Computed values

[r2SCAN+rVV10] Na1 P2 S6 Tb1 in P-1 (remark: 4f moments left out): magnetic moment per atom = 0.00 Bohr magnetons per atom
[r2SCAN+rVV10] B1 Cd2 Cu1 Se4 in I-42m: magnetic moment per atom = 0.00 Bohr magnetons per atom
[r²SCAN] vanadium iron germanide (V12FeGe3) in Pmmm: magnetic moment per atom = 0.04 Bohr magnetons per atom
[r2SCANh] O16 Pb1 Se16 Zn31 in C2: magnetic moment per atom = 0.00 Bohr magnetons per atom
[HSE] niobium vanadium oxide (NbVO4) in Pbcn: magnetic moment per atom = 0.17 Bohr magnetons per atom
[r²SCAN] Ir-Zn-In compound IrZnIn in P42/mmc: magnetic moment per atom = 0.00 Bohr magnetons per atom
[r²SCAN] lead gold oxide (PbAu3O6) in R-3: magnetic moment per atom = 0.00 Bohr magnetons per atom
[r2SCAN+D4] SbS in P-3m1: magnetic moment per atom = 0.00 Bohr magnetons per atom
[r²SCAN] Mo-Rh-Pt compound MoRh16Pt7 in Cm: magnetic moment per atom = 0.00 Bohr magnetons per atom
[HSE] bismuth oxide (BiO2) in C2/c: magnetic moment per atom = 0.00 Bohr magnetons per atom
[HSE] PbCu16Cd7Si8S32 in Cm: magnetic moment per atom = 0.00 Bohr magnetons per atom
[r2SCAN+U] manganese vanadium oxide (Mn2VO5) in C2/c: magnetic moment per atom = 0.00 Bohr magnetons per atom